DFT results

keithconnite (Pd20Te7) by DFT (PBEsol) -> resistivity temperature coefficient α at 300 K 0.34 % per K, ρ(77 K) 21 micro-ohm cm, 8 nm wire resistivity at 300 K along the best of three axes 120 micro-ohm cm, current-weighted average electron MFP ⟨ℓ⟩ at 300 K 2.9 nm, Drude relaxation time at 300 K 8.6 fs, electronic thermal conductivity from the Wiedemann–Franz law at 300 K 7.5 W/(m K)
MgFeInO4 (Imma), at 600 K by r2SCAN+U -> median MFP of heat-carrying phonons 59 nm, median heat-carrier speed 3.6 km s⁻¹, median lifetime of heat-carrying phonons 15 ps
AlH4Th2 (I4/mcm) by HSE06 + spin-orbit coupling -> σa/τ (undoped, 300 K) 210 ×10¹⁸ per Ω m s, σa/τ (undoped, 600 K) 210 ×10¹⁸ per Ω m s, σa/τ (undoped, 900 K) 210 ×10¹⁸ per Ω m s, σcc/τ at zero doping and T = 300 K 370 ×10¹⁸ per Ω m s, σcc/τ at zero doping and T = 600 K 370 ×10¹⁸ per Ω m s, σcc/τ at zero doping and T = 900 K 380 ×10¹⁸ per Ω m s
PtRb2Te2 (Immm) by r2SCAN+rVV10 -> formation energy from the elements -0.94 eV/atom
Te2Se (R3m) by r2SCAN and r2SCAN+rVV10 -> ordinary refractive index 5.204, refractive index for light polarized along the c axis 3.616
orthorhombic B3Ni4, at a temperature of 600 K by DFT (r2SCAN) (remark: metallic, and in good metals electrons carry most of the heat; the lattice part leaves out scattering by electrons, so may be too high) -> lattice thermal conductivity κL 4.1 W/(m K), phonon thermal conductivity of the isotopically pure crystal 4.1 W/(m K), κ_lat (grain size 100 nm) 3.3 W/(m K), lattice thermal diffusivity 0.87 mm²/s, volumetric heat capacity at constant volume 4.69 MJ/(m³ K), heat-capacity-weighted phonon–phonon linewidth in per cent of frequency 3.7
NiO13Te6 (R-3) by r2SCAN+U and HSE06 -> strongest infrared line wavenumber 312 1/cm, intensity of the strongest infrared line 3711 km/mol, ΣI_IR 19876 km/mol, maximum polar LO phonon wavenumber 788 1/cm
Gadox (Gd2O2S), at a temperature of 300 K by DFT (r2SCAN) -> third- to second-order force ratio F3/F2 in percent at classical thermal displacements 15, 100 × τ_4ph⁻¹/τ_total⁻¹ for heat-carrying modes 4, off-diagonal contribution to lattice thermal conductivity in percent 1